* Hg2MgZnS4 (P3m1), P3m1 order with 20% unlike pairs: PET-MAD-S 1.6+D3(BJ) (machine-learned potential) energy measured from that of the P3m1 ordering with an unlike-pair fraction of 40% 0.786 meV atom⁻¹
* trigonal In<sub>2</sub>GaAlN<sub>4</sub> (indium gallium aluminum nitride) (P3m1, No. 156), ordered, space group P3m1, 10% unlike pairs: PBE energy measured from that of the P3m1 ordering with an unlike-pair fraction of 40% 1.830 meV atom⁻¹